With G0W0@r2SCAN, we obtain for monoclinic Ca2CrNbO6 (space group P2_1/c, no. 14) (start: r²SCAN) a G₀W₀(r²SCAN) bandgap of 3.00 eV, a minimum direct quasiparticle gap within a single spin channel (G_0W_0, r²SCAN starting point) of 3.16 eV, a splitting between majority- and minority-spin conduction band minima in r²SCAN-based G0W0 of 0.00 eV and a spin splitting ΔE_VBM (G₀W₀/r²SCAN) of 0.00 eV.